r²SCAN gives GaPS2Se2 [P1, triclinic] an average volume per atom of 24.8 Å^3/atom. PBEsol+DMFT predicts that Mo2O3 [R-3c] (+1% uniaxial strain along [11-20]) has a maximum dynamically screened moment of a d shell in the paramagnetic state of 0.073 μB, a largest instantaneous d-electron local moment of 1.628 μB and a ratio of the quasiparticle effective mass to the band mass of 1.143. GW (G₀W₀@r²SCAN) predicts that Cs2K2Mg4SbP3 [I4mm, tetragonal] has a calculated minimum direct band gap of 2.295 eV. r²SCAN gives Sr2MnMgO2Se2 [Cm, monoclinic] (remark: doubtful) a hole effective mass mh* harmonically averaged over directions of 1.184 m0. r²SCAN gives TaVIr6Al4 [I4/mmm, tetragonal] (+2.4% [001] uniaxial strain, lateral dimensions fixed) a N(E) within ~0.4 eV of EF of 0.358 states/eV per atom, an energy difference ΔE with respect to the unstrained lattice of 9.527 meV per atom and a uniaxial tensile stress (negative in compression) of 8.997 GPa. HSE06 predicts that IrCoCuAl [F-43m, cubic] has a N(E) within ~0.2 eV of EF of 0.296 states/eV per atom, a spin polarization around the Fermi energy of -22.49 %, a modulus of rigidity (Hill average) of 67.24 GPa, a Hill-averaged Young's modulus of 179.4 GPa, a C11 of 220.8 GPa and a C12 of 160.1 GPa. HSE06 gives Nb4VMo [P-3m1] an average volume per atom of 16.6 Å^3/atom. HSE06 predicts that MgPbSeS [P1] (remark: without LO-TO splitting) has a highest Γ-point phonon frequency of 363 cm^-1. BEEF-vdW gives Ti2Nb4NiRu5 [I4/mmm] an average volume per atom of 15.4 Å^3/atom. PBEsol gives Cd3ZnSeTe3 [R3m] a me* of 0.05 m0. SCAN gives KNa2BN2 [I4/mmm, tetragonal] (remark: doubtful: it includes the strain energy of another functional's geometry) a ΔEf of -0.66 eV atom⁻¹. optB88-vdW predicts that AcScSeO6 [P312, trigonal] (with the lattice vectors of AcScTeO6) has a calculated E_gap of 1.68 eV. PBEsol gives YLiSSe [Cmm2, orthorhombic] a static relative permittivity of 17.5. PBEsol gives LiNCO [R-3] (remark: without LO-TO splitting) a highest Γ-point phonon frequency of 2171 cm^-1. LDA predicts that SrCaSb2O4Cl2 [Amm2] has a calculated minimum direct band gap of 3.334 eV. PET-OMAD-S+D3(BJ) (machine-learned potential) predicts that NaMgAs [F-43m, cubic] has an orientation-averaged phonon thermal conductivity at 300 K of 6.153 W m-1 K-1 and an average lattice thermal conductivity of the isotopically pure crystal at 300 K of 6.197 W m-1 K-1.